Computed values

Within HSE06, zinc-blende GaP (space group F-43m) is found to have a distance between Ga and its 4 nearest P neighbours of 2.37 Å and a Ga–P stretching force constant for the 4 nearest P neighbors of 6.7 eV/Å². A Zn atom (neighbours O at 1.93, 1.94, 2.02 and 2.04 Å; nearest metal In at 3.08 Å) in In-Zn-O in the amorphous phase (In:Zn at. ratio 5:1) (melt-quench model no. 1, without defects) was studied in LAK ΔSCF on r2SCAN geometries (remark: not checked against measurements; a learned potential made the glass), where its Zn 2p core-level shift (CLS) from the mean Zn binding energy in the pristine film equals 0.14 eV. Within r²SCAN, pristine, atomically flat bcc Mo(111) (surface cell area 155 Å²) is found to have a top-layer relaxation (negative inward) of -20.7 %. Within ωB97M-V//ωB97X-D3(BJ), the gas-phase dissociative electron attachment e⁻ + Co(MeCp)(CO) → Co(MeCp)⁻ + CO (remark: not checked against measurements) is found to have a 0 K thermochemical limit for the reaction of 1.18 eV. Within r2SCAN-D4//ωB97X-D3(BJ), the electron-attachment-induced fragmentation of vapor-phase IrI2 into IrI⁻ and neutral I (remark: not checked against measurements; includes a large, rough spin-orbit shift; a ground state's spin is unsure) is found to have a 0 K thermochemical limit for the reaction of 1.00 eV. C-for-N substitution at the (10-10) 180° domain wall of wurtzite-structure AlN (IDB* (zigzag), biaxial (0001) strain of +4%, defect charge state -1, areal density on the wall 1/(94 Å²), wall motion with no bowing or kinks allowed) was studied in LDA on r2SCAN+rVV10 geometries (remark: not checked against measurements; uncorrected for its images' field, which can attract the wall), where its energy barrier for the DW to step through the point defect, easy direction of motion equals 1.699 eV, its Ea for the wall step through the defect, harder direction equals 1.729 eV, its maximum cumulative energy rise as the domain wall passes the defect, easier direction equals 1.879 eV and its ΔE_barrier for the DW to pass the defect, overall, harder direction equals 1.908 eV. F⁻ production by DEA to gas-phase SbFBr with SbBr as the neutral fragment was studied in r2SCAN-D4//ωB97X-D3(BJ) (remark: not checked against measurements), where its 0 K thermochemical limit for the reaction equals 1.06 eV. The reaction O-H* + Ru(EtCp)(dmpd) → O-Ru(dmpd)* + EtCpH (Ru(EtCp)(dmpd) = (2,4-dimethylpentadienyl)(ethylcyclopentadienyl)ruthenium) on methylated a-SiO2 (SiOCH model) with 2.8 Si-CH3 and 1.4 OH per nm² (10 Pa gas pressure, 1.45 nm² cell) was studied in transition-state theory on rev-vdW-DF2//r2SCAN+rVV10 (remark: this method missed its lab check on sticking probabilities; one patch of a glass that a learned potential made; the product can fall back, so it assumes a further step that takes 1 s; the slab may have a lower form; with estimated vibrations), where its log10 of the net turnover frequency in s⁻¹ at 150 °C, neglecting competing reactions equals -18.1, its log10 of the net turnover frequency in s⁻¹ at 250 °C, neglecting competing reactions equals -17.0, its log10 of the net turnover frequency in s⁻¹ at 350 °C, neglecting competing reactions equals -14.4 and its log10 of the net turnover frequency in s⁻¹ at 450 °C, neglecting competing reactions equals -12.4. A substitutional W impurity at the Mo site in dimolybdenum carbide (Mo2C) (space group Pbcn) was studied in PBEsol on r2SCAN geometries (remark: not checked against measurements), where its E_sol(W), μ_W = E_bulk(W), μ_Mo = E_bulk(Mo) equals 0.11 eV. Within B2GP-PLYP-D3(BJ)//ωB97X-D3(BJ), gaseous PtI (name: platinum monoiodide) (remark: not checked against measurements; includes a large, rough spin-orbit shift; the ion may have a lower form) is found to have an adiabatic ionization energy of 8.80 eV. Within rev-vdW-DF2, the reaction BHOC(CH3)(CHC(CH3)(O))* → acac* + BH* on Cu(111) (acac: acetylacetonate) is found to have a TS B···O distance (bond cleavage) of 2.19 Å, a magnitude of the imaginary frequency at the transition state in the rigid-slab approximation of 245 cm-1, a net charge on the adsorbate at the saddle point (Bader partitioning) of -0.64 e and a ΔZPE‡ (forward) of -0.02 eV. Within HSE06 on r2SCAN+rVV10 geometries, Ruddlesden-Popper Sr4Ti3O10 ((001) film at +1% biaxial strain, space group Fmm2) (remark: not checked against measurements) is found to have a theoretical energy band gap of 3.41 eV. Within CCSD(T)//ωB97X-D3(BJ), F⁺ fragment ion production via e⁻ + RhF4 → RhF3 + F⁺ + 2e⁻ in the gas phase (remark: not checked against measurements) is found to have a 0 K thermochemical limit for the reaction of 20.01 eV. the aqueous conversion of [Mn(HO2)(OH)(H2O)4] (octahedral, sextet, ligand bound by 1 O, protonated at O) to [Mn(H2O2)(OH)2(H2O)3] (octahedral, sextet, ligand bound by 1 OH, protonated at O and coordinated O) (balanced by liquid water; ligand, in any protonation state: peroxide) was studied in ωB97M-V/SMD//B3LYP-D4 with 12 explicit outer waters and a learned potential's vibrations (remark: not checked against measurements; unsure by about 10 kJ/mol), where its change in standard Gibbs free energy at 25 °C equals 23.0 kJ mol⁻¹. An O atom (bonded to 4 Zn; 2.88 Å from the defect) at an O vacancy holding one H (charge +1; as H on metal; the missing O was bonded to 2 Ga and 1 Zn; nearest metals Ga at 1.7 Å, Zn at 1.8 Å, Ga at 3.0 Å, Zn at 3.5 Å and Zn at 3.5 Å) in amorphous Ga-Zn oxide (Ga:Zn = 1:5) was studied in HSE06 on r2SCAN geometries (remark: such values missed their lab check; a learned potential made the glass; includes a lasting rearrangement of the glass), where its nuclear quadrupole coupling constant C_Q of ¹⁷O equals 1.32 MHz. Within r2SCAN-D4//ωB97X-D3(BJ), the gas-phase abstraction MoO2F2 + H → MoO2F + HF (remark: the same calculation in ωB97M-V missed its lab check on transition metals' reaction enthalpies) is found to have a heat of reaction ΔH at 298 K of 10.8 kJ mol⁻¹. Within LAK on r2SCAN geometries, an O atom (bonded to 2 In, 1 Ga and 1 Zn at 1.91 to 2.51 Å) in amorphous InGaZnO_x (In/Ga/Zn molar ratio 3/1/1) (melt-quench model no. 3, without defects) (remark: such values missed their lab check; a learned potential made the glass) is found to have a nuclear quadrupole coupling constant C_Q of ¹⁷O of 1.82 MHz. An I atom (bonded to 3 Co of the surface; one of 2 alike) of reacted SiH2I2 (split into SiH (on Co), H (on Co) and 2 × I (on Co)) on clean Co(0001) (coverage = 1.19/nm2) was studied in PBEsol ΔSCF on r2SCAN+rVV10 geometries (remark: not checked against measurements; other products may be lower), where its I 3d5/2 BE shift (after adding the work function of the surface without adsorbates, reference: I attached to Si in SiH2I2 vapor) equals -1.99 eV. aqueous-phase scission of the hafnium–oxygen bond in Hf(OH)2F-OHf(OH)3 (a molecular model for HfO2) by HCl (1 M pre-complexed etchant, +3 explicit H2O, new metal-ligand bond forms first) was studied in LC-ωPBE-D3(BJ)/SMD//B3LYP-D4 (remark: this method missed its lab check; includes the metal's uptake of water; the metal may hold too few waters; forms with a further bridge, which can be much lower, were left out), where its ΔGRC relative to isolated reactants (T = 25 °C) equals -120.6 kJ mol⁻¹, its first transition-state free energy referenced to the reactants at infinite separation (hafnium–chlorine bond formation, 25 °C) equals -105.8 kJ mol⁻¹, its Gibbs free energy of the intermediate (bond intact, new non-water ligand on the metal) relative to the separated reactants at 25 °C equals -152.8 kJ mol⁻¹, its ΔG of TS2 vs. separated reactants (Hf–O cleavage, 25 °C) equals -96.3 kJ mol⁻¹ and its G_rel of the product complex (25 °C, reference: infinitely separated reactants) equals -105.6 kJ mol⁻¹. gaseous Mo(O2CH)2 (name: bis(formato)molybdenum) was studied in B2GP-PLYP-D3(BJ)//ωB97X-D3(BJ) (remark: not checked against measurements; a ground state's spin is unsure), where its adiabatic EA (anion rearranges during geometry optimization) equals 0.66 eV and its E(neutral) − E(anion) at the rearranged anion geometry equals 2.67 eV. the first intermediate in the aqueous cleavage of the Si-N bond of Si(NH2)3-NHSiH3 (a cluster model of silicon nitride) by F⁻ with NH4⁺ (3 further explicit waters, etchant at 1 mol/L, its parts already together, associative path; at this point: adduct) was studied in ωB97M-V/SMD//B3LYP-D4, where its Wiberg bond order (WBO) of the silicon–nitrogen bond to the leaving group equals 0.73, its IAO-derived charge of the silicon center equals 1.73 e, its charge of the departing N atom in the intrinsic atomic orbital basis equals -1.18 e and its new-bond Si–F Wiberg index equals 0.37. the step in which adsorbed CH2C(O)CHC(CH2)O and adsorbed O react to give adsorbed CH2C(O)CHC(CH)O and adsorbed OH on Rh(111) was studied in rev-vdW-DF2 (remark: not checked against measurements), where its ΔE_rxn (species adsorbed separately) equals 0.83 eV. A substitutional Al impurity at the Hf site adjacent to a substitutional F impurity at the O site in monoclinic hafnium oxide (space group P2_1/c) (defect charge 0, O site with CN = 3, host d(O–Hf) = 2.04–2.14 Å) was studied in r²SCAN (remark: such values missed their lab check, which had only other elements; the frozen core may make Hf's shifts 10 to 20% too large), where its initial-state Hf 4f core-level binding energy shift relative to the pristine crystal for an atom 3.0 Å from the defect center equals 0.00 eV and its initial-state Hf 4f core-level binding energy shift relative to the pristine crystal for an atom 3.2 Å from the defect center equals 0.29 eV. B migration by the vacancy mechanism in rock-salt TiC (space group Fm-3m) (path: the lowest for long-range travel, on C's site, paired with a vacancy of C) was studied in PBEsol (remark: a rival form or path lies close; not checked against measurements), where its lowest eigenvalue of the saddle-point elastic dipole tensor relative to the orientation-averaged ground state (positive for lattice expansion) equals -5.5 eV, its intermediate principal value of the saddle-point elastic dipole tensor relative to the orientation-averaged ground state (positive = expansive) equals 2.9 eV and its largest eigenvalue of ΔPij = Pij(saddle) − ⟨Pij(ground state)⟩ averaged over orientations (positive for lattice expansion) equals 25.4 eV.